When a Sc atom occupying a Ti lattice site (Sc_Ti) in Ir7Ti4Si6 (Im-3m, No. 229) (1 in 8) is calculated with HSE06, the substitution energy is -1.41 eV.
When an Ag atom occupying a Zn lattice site (Ag_Zn) in Al2ZnSe3Te (P1, No. 1) (1 in 5) is calculated with BLYP+D3(BJ) (remark: doubtful: it includes the strain energy of another functional's geometry), the substitution energy is 1.83 eV.
We ran TM on a Pb atom occupying a Pd lattice site (Pb_Pd) (site 3 of 4) in BiPd2O4 (P-1, No. 2) (1 in 8) (remark: doubtful: it includes the strain energy of another functional's geometry) and found that its substitution energy is -0.38 eV.
When In substituting for Sn (12-fold site) in Y2Sn3Sb (I41/amd) (1 in 12) is calculated with MACE-MPA-0 (machine-learned potential), the substitution energy is 0.46 eV.